Calculations on P63mc ZnO containing 1.2×10²¹ cm⁻³ of Sc_Zn substitutional defects (2.78% of Zn sites) (periodic array of neutral dopants, at the undoped r2SCAN lattice, no spin-orbit coupling) with HSE06 on r²SCAN geometries (remark: this method missed its lab check) yield an E_F − E_V of 3.628 eV, a blue shift of the absorption edge of 1.259 eV, an optical m* for n-type carriers of 0.441 m_e and an unscreened free-carrier plasma energy of 1.92 eV.

With HSE06 hybrid DFT, we obtain for interstitial Pt in 4H-SiC (P63mc) (in the lowest form on its migration path) (remark: a rival form or path lies close; not checked against measurements) a lowest principal value of the defect elastic dipole, q = +2, Fermi energy at the valence-band maximum (expansion positive) of 23.0 eV, an intermediate principal value of the elastic dipole tensor (positive = expansive) for charge state +2, Fermi level at the VBM of 29.7 eV and a largest principal value of the elastic dipole tensor in charge state +2 with the Fermi level at the VBM (positive for lattice expansion) of 47.4 eV.

Calculations on an O atom (bonded to 4 Ga; 2.34 Å from the defect) at an O vacancy (charge 0; the missing O was bonded to 3 Ga; nearest metals Ga at 1.3 Å, Ga at 1.7 Å, Ga at 2.4 Å, Ga at 3.3 Å and Ga at 3.7 Å) in amorphous Ga2O3 with r2SCAN meta-GGA (remark: not checked against measurements; a learned potential made the glass; with the core hole its sign may differ) yield an initial-state O 1s core-level shift (CLS) from the mean O binding energy in the defect-free film of 0.19 eV and an initial-state O 1s core-level binding energy shift relative to the same atom in the defect-free structure of 0.38 eV.

Calculations on gaseous RuCp⁺ (singlet, cation of: (cyclopentadienyl)ruthenium) with ωB97X-D3(BJ) yield a Hirshfeld charge on Ru of 0.68 e and a q_Hirshfeld(Cp) of 0.33 e.